Simulation summary

According to DFT (r2SCAN), Pt₉Cu₂In intermetallic (space group P4/mmm) has a volume of 15 Å³ per atom.
At the r2SCAN+U level, the cesium cerium copper fluoride Cs₂CeCu₃F₁₂ (space group R-3m) shows a volume of 17 Å³ per atom.